1. MnFeB [P4/mbm], superlattice, 1/1 stacking: DFT-PBEsol density 7.927 g cm⁻³, average nearest-neighbour interatomic distance 2.095 Å, unit-cell parameter a 4.975 Å, lattice parameter c 4.116 Å, avg. distance from Mn to its 15 NNs 2.444 Å, avg. distance from Fe to its 15 NNs 2.438 Å
2. Ir2CoNi [I-4m2]: RPA@r2SCAN ΔHf 0.04 eV/atom
3. ordered Ba0.5Sr0.5NiZnGe2 [C222]: hybrid DFT (HSE06) density of states within about 0.4 eV of the Fermi energy 0.352 states/eV per atom
4. SnZnS2, free-standing 2D crystal, 180°-twisted bilayer, S-on-S stacking: HISS (remark: doubtful) work function 3.20 eV
5. MgZnC [P3m1], 3 + 3 superlattice: DFT-PBEsol hole effective mass (harmonic mean over directions) 0.127 m_0, modulus of rigidity (Hill average) 79.22 GPa, polycrystalline Young's modulus (Hill) 193.6 GPa, νH 0.222, longitudinal wave speed cL in a polycrystal 6.927 km s⁻¹, polycrystalline shear wave velocity 4.143 km s⁻¹
6. Ru3Co2Cu [P3m1]: MS0 density of states within about 0.4 eV of the Fermi energy 0.718 states/eV per atom, spin polarization ratio near the Fermi energy -20.50 %, maximum site-projected spin moment 1.991 μ_B
7. Ag4PtAu [P-3m1], 1 + 1 superlattice: SCAN+rVV10 density of states within about 0.4 eV of the Fermi energy 0.301 states/eV per atom
8. φ-AgIn2: hybrid DFT (HSE06) (remark: doubtful: it includes the strain energy of another functional's geometry) ΔHf -0.05 eV/atom